Simulation summary

Calculations on the O atom (of those within 4 Å) whose 1s level changes most at an O vacancy (charge 0) in indium gallium oxide (amorphous, 1 In per 1 Ga) with r²SCAN with half a core hole (remark: such values missed their lab check; a learned potential made the glass; some sites may ionize in a larger cell; some sites aren't minima in HSE06; some sites include a lasting rearrangement of the glass) yield a shift of the centroid of the O K-edge absorption (relative to the same atom without the defect, mean over 16 sites) of -0.13 eV, a shift of the centroid of the O K-edge absorption (relative to the same atom without the defect, lowest of 16 sites) of -0.69 eV, a shift of the centroid of the O K-edge absorption (relative to the same atom without the defect, highest of 16 sites) of 0.24 eV and a scatter (1σ) of the shift of the centroid of the O K-edge absorption (over 16 sites) of 0.23 eV.

With r²SCAN with a full core hole, we obtain for a hydroxyl's O at interstitial H (charge +1) in indium zinc oxide (amorphous, 1 In per 3 Zn) (remark: such values missed their lab check; a learned potential made the glass; some sites include a lasting rearrangement of the glass) a shift of the centroid of the O K-edge absorption (relative to the same atom without the defect, mean over 15 sites) of 0.89 eV, a shift of the centroid of the O K-edge absorption (relative to the same atom without the defect, lowest of 15 sites) of 0.44 eV, a shift of the centroid of the O K-edge absorption (relative to the same atom without the defect, highest of 15 sites) of 1.33 eV, a scatter (1σ) of the shift of the centroid of the O K-edge absorption (over 15 sites) of 0.26 eV, a shift of the centroid of the O K-edge absorption (relative to the same atom without the defect, mean over the 3 sites where it's bonded to 1 In and 2 Zn) of 0.71 eV and a shift of the centroid of the O K-edge absorption (relative to the same atom without the defect, mean over the 9 sites where it's bonded to 3 Zn) of 0.93 eV.

With r²SCAN with half a core hole, we obtain for the O atom (of those within 4 Å) whose 1s level changes most at an O vacancy (charge +2) in reduced-density amorphous InGaZnO4 (ρ = 5.53 g cm⁻³) (remark: such values missed their lab check; a learned potential made the glass; some sites include a lasting rearrangement of the glass) a shift of the centroid of the O K-edge absorption (relative to the same atom without the defect, mean over 16 sites) of -0.11 eV, a shift of the centroid of the O K-edge absorption (relative to the same atom without the defect, lowest of 16 sites) of -0.60 eV, a shift of the centroid of the O K-edge absorption (relative to the same atom without the defect, highest of 16 sites) of 0.59 eV and a scatter (1σ) of the shift of the centroid of the O K-edge absorption (over 16 sites) of 0.25 eV.

Calculations on the O atom (of those within 4 Å) whose 1s level changes most at an O vacancy (charge +2) in a-InGaZnO (In:Ga:Zn = 5:1:6) with LAK with a full core hole on r²SCAN geometries (remark: such values missed their lab check; a learned potential made the glass; some sites aren't minima in HSE06; some sites include a lasting rearrangement of the glass) yield a shift of the centroid of the O K-edge absorption (relative to the same atom without the defect, mean over 16 sites) of -0.09 eV, a shift of the centroid of the O K-edge absorption (relative to the same atom without the defect, lowest of 16 sites) of -0.42 eV, a shift of the centroid of the O K-edge absorption (relative to the same atom without the defect, highest of 16 sites) of 0.19 eV and a scatter (1σ) of the shift of the centroid of the O K-edge absorption (over 16 sites) of 0.19 eV.

Calculations on the O atom (of those within 4 Å) whose 1s level changes most at an O vacancy (charge 0) in glassy In2O3 with r²SCAN with a full core hole (remark: such values missed their lab check; a learned potential made the glass; most sites may ionize in a larger cell; some sites aren't minima in HSE06; some sites include a lasting rearrangement of the glass) yield a shift of the centroid of the O K-edge absorption (relative to the same atom without the defect, mean over 12 sites) of -0.01 eV, a shift of the centroid of the O K-edge absorption (relative to the same atom without the defect, lowest of 12 sites) of -0.37 eV, a shift of the centroid of the O K-edge absorption (relative to the same atom without the defect, highest of 12 sites) of 0.45 eV, a scatter (1σ) of the shift of the centroid of the O K-edge absorption (over 12 sites) of 0.23 eV, a shift of the centroid of the O K-edge absorption (relative to the same atom without the defect, mean over the 5 sites where it's bonded to 3 In) of -0.05 eV and a shift of the centroid of the O K-edge absorption (relative to the same atom without the defect, mean over the 7 sites where it's bonded to 4 In) of 0.02 eV.

With r²SCAN with half a core hole, we obtain for a hydroxyl's O at interstitial H (charge +1) in amorphous In-Ga-Zn oxide (In:Ga:Zn = 2:1:1) (remark: such values missed their lab check; a learned potential made the glass; some sites aren't minima in HSE06; some sites include a lasting rearrangement of the glass) a shift of the centroid of the O K-edge absorption (relative to the same atom without the defect, mean over 16 sites) of 1.44 eV, a shift of the centroid of the O K-edge absorption (relative to the same atom without the defect, lowest of 16 sites) of 1.08 eV, a shift of the centroid of the O K-edge absorption (relative to the same atom without the defect, highest of 16 sites) of 1.75 eV and a scatter (1σ) of the shift of the centroid of the O K-edge absorption (over 16 sites) of 0.19 eV.

With r²SCAN with a full core hole, we obtain for a hydroxyl's O at interstitial H (charge +1) in a-InGaZnO (In:Ga:Zn = 1:3:2) (remark: such values missed their lab check; a learned potential made the glass) a shift of the centroid of the O K-edge absorption (relative to the same atom without the defect, mean over 16 sites) of 0.87 eV, a shift of the centroid of the O K-edge absorption (relative to the same atom without the defect, lowest of 16 sites) of 0.59 eV, a shift of the centroid of the O K-edge absorption (relative to the same atom without the defect, highest of 16 sites) of 1.24 eV and a scatter (1σ) of the shift of the centroid of the O K-edge absorption (over 16 sites) of 0.19 eV.

Calculations on the O atom (of those within 4 Å) whose 1s level changes most at an O vacancy (charge 0) in a-InGaZnO (In:Ga:Zn = 1:1:2) with LAK with a full core hole on r²SCAN geometries (remark: such values missed their lab check; a learned potential made the glass; some sites may ionize in a larger cell; some sites aren't minima in HSE06; some sites include a lasting rearrangement of the glass) yield a shift of the centroid of the O K-edge absorption (relative to the same atom without the defect, mean over 16 sites) of -0.01 eV, a shift of the centroid of the O K-edge absorption (relative to the same atom without the defect, lowest of 16 sites) of -0.37 eV, a shift of the centroid of the O K-edge absorption (relative to the same atom without the defect, highest of 16 sites) of 0.65 eV and a scatter (1σ) of the shift of the centroid of the O K-edge absorption (over 16 sites) of 0.23 eV.

Calculations on a hydroxyl's O at interstitial H (charge +1) in a-InGaZnO (In:Ga:Zn = 3:1:2) with LAK with a full core hole on r²SCAN geometries (remark: such values missed their lab check; a learned potential made the glass; some sites include a lasting rearrangement of the glass) yield a shift of the centroid of the O K-edge absorption (relative to the same atom without the defect, mean over 16 sites) of 0.95 eV, a shift of the centroid of the O K-edge absorption (relative to the same atom without the defect, lowest of 16 sites) of 0.71 eV, a shift of the centroid of the O K-edge absorption (relative to the same atom without the defect, highest of 16 sites) of 1.22 eV, a scatter (1σ) of the shift of the centroid of the O K-edge absorption (over 16 sites) of 0.19 eV, a shift of the centroid of the O K-edge absorption (relative to the same atom without the defect, mean over the 6 sites where it's bonded to 2 In and 1 Zn) of 0.90 eV and a shift of the centroid of the O K-edge absorption (relative to the same atom without the defect, mean over the 3 sites where it's bonded to 3 In) of 1.04 eV.

Calculations on a hydroxyl's O at interstitial H (charge +1) in a-InGaZnO (In:Ga:Zn = 1:2:1) with r²SCAN with half a core hole (remark: such values missed their lab check; a learned potential made the glass; some sites include a lasting rearrangement of the glass) yield a shift of the centroid of the O K-edge absorption (relative to the same atom without the defect, mean over 15 sites) of 1.27 eV, a shift of the centroid of the O K-edge absorption (relative to the same atom without the defect, lowest of 15 sites) of 0.86 eV, a shift of the centroid of the O K-edge absorption (relative to the same atom without the defect, highest of 15 sites) of 2.13 eV and a scatter (1σ) of the shift of the centroid of the O K-edge absorption (over 15 sites) of 0.30 eV.

Calculations on a hydroxyl's O at interstitial H (charge +1) in amorphous In-Ga oxide (In:Ga = 3:1) with r²SCAN with a full core hole (remark: such values missed their lab check; a learned potential made the glass; some sites aren't minima in HSE06; some sites include a lasting rearrangement of the glass) yield a shift of the centroid of the O K-edge absorption (relative to the same atom without the defect, mean over 16 sites) of 0.99 eV, a shift of the centroid of the O K-edge absorption (relative to the same atom without the defect, lowest of 16 sites) of 0.69 eV, a shift of the centroid of the O K-edge absorption (relative to the same atom without the defect, highest of 16 sites) of 1.50 eV, a scatter (1σ) of the shift of the centroid of the O K-edge absorption (over 16 sites) of 0.21 eV, a shift of the centroid of the O K-edge absorption (relative to the same atom without the defect, mean over the 4 sites where it's bonded to 2 In and 1 Ga) of 0.96 eV and a shift of the centroid of the O K-edge absorption (relative to the same atom without the defect, mean over the 9 sites where it's bonded to 3 In) of 1.02 eV.